a-SiO2 (4.1 OH/nm²), reaction Ru(C6H6)(chd) → Ru(C6H6)* + chd (Ru(C6H6)(chd) = (benzene)(1,3-cyclohexadiene)ruthenium) at a full inhibitor layer of acetic acid (bound by AcOH + OH* → C2H3O2* + H2O; 3.4 per nm²), less one molecule per cell,, in-plane cell area 1.45 nm², pressure of the gas 10 Pa by transition-state theory on optB88-vdW//r2SCAN+rVV10 (remark: not checked against measurements; from a constrained structure, not a true saddle; one patch of a glass that a learned potential made; the constraint may raise the top; the slab has a lower form; the true top may be higher; with estimated vibrations) -> log10 of the net turnover frequency in s⁻¹ at 150 °C, neglecting competing reactions -24.1, log10 of the net turnover frequency in s⁻¹ at 250 °C, neglecting competing reactions -19.7, log10 of the net turnover frequency in s⁻¹ at 350 °C, neglecting competing reactions -16.7